First-principles data

Q: What does GLLB-SC give for a two-dimensional crystal of aluminium nitride (uniaxial ε = -0.8% along the shortest lattice translation)?
A: The theoretical band gap is 6.2 eV.